First-principles data

Formula & Symmetry & System & Theory & Remark & Result & experimental value \\
\hline
monoclinic Al2 As5 Ga2 In1 & Cm, monoclinic & neutral missing As atom (next to 4 Ga), 30-atom cell, from the pure elements & PET-OMat-S (machine-learned potential) & - & energy of formation 2.96 eV & - \\
β-copper(II) pyrophosphate & - & (110) surface plane, 10.4 Å film & GGA-PBE & doubtful & electronic DOS in a window of about ±0.2 eV centered on the Fermi energy 0.545 states/eV per atom & - \\
hexagonal InS (indium monosulfide) & P6_3/mmc, hexagonal & nanosheet, 2 layers & r2SCAN+rVV10 & - & theoretical energy band gap 1.84 eV & bulk InS (β, orthorhombic, Pnnm): band gap = 2.07 eV (indirect) \\
rhombohedral Al1 Ga1 N1 P1 & R3m, rhombohedral & (11-20) surface plane, 5.1 Å film & r2SCAN meta-GGA & doubtful: so small a gap may close between the k-points & theoretical energy band gap 0.06 eV & - \\
orthorhombic Mo1 S4 W1 & Pmma, orthorhombic & nanosheet, 3 layers & PBE+D3(BJ) & - & cleavage energy E_cl 0.57 J/m2 & - \\
BaSrF4 & Pmn21 & neutral F vacancy (next to 3 Ba and 1 Sr), 24-atom cell, from the pure elements & GGA-PBE & - & energy of formation 6.39 eV & - \\
hexagonal Ag1 Al2 Cu1 & P-6m2, hexagonal & - & EAM (force field) & doubtful: it relaxed to a cell whose proportions differ from the given one's by over 8% & second-order elastic constant C44 21.40 GPa; VRH Poisson's ratio 0.371; aggregate compressional wave velocity V_P 4.869 km s⁻¹; v_t (polycrystal) 2.206 km s⁻¹; elastic-constant Debye temperature T_D 296.3 K & - \\
orthorhombic Mo2 Si6 W1 & C222, orthorhombic & (001) surface plane, 13.2 Å film & WC & doubtful: it includes the strain energy of another functional's geometry & surface formation energy 2.20 J/m2 & - \\